Simulation summary

- HfO₂(001) (monoclinic, hydroxylated, bridging OH at 7.6 nm⁻²), F atom (bonded to Xe) of intact adsorbed XeF2, areal coverage of 0.95 per square nanometer: HSE06 ΔSCF on r2SCAN+rVV10 geometries (remark: not checked against measurements; at best metastable, as a reacted form is lower; less sure, as electrons probably drifted into a level that the hole pulls down) EB(F 1s) − EB(F 1s, F bonded to Xe in XeF₂ gas) -0.81 eV